DFT results

| Formula | Symmetry | Functional | Result |
|---|---|---|---|
| W₂Al₃Ge | P1 | r²SCAN | modulus of rigidity 103 GPa; Young's modulus 259 GPa |
| Mg3TeSe2 | Cc | r2SCAN+rVV10 | ρ 3.51 g/cm3; ΔE vs. competing phases 27 meV atom⁻¹; crystal binding energy relative to isolated atoms 3.52 eV atom⁻¹ |